* SnTi3CGe3 (P3m1, no. 156): DFT (r2SCAN) formation energy from the elements 0.37 eV/atom
* Ga2SiS (I-42d, no. 122): DFT-LDA (remark: doubtful: it includes the strain energy of another functional's geometry) formation energy from the elements -0.30 eV/atom
* ZrHfS3Te (P3m1, no. 156): DFT-LDA formation energy from the elements -1.48 eV/atom
* SrSbO2Cl (Cmcm, no. 63): DFT (PBEsol) formation energy from the elements -2.16 eV/atom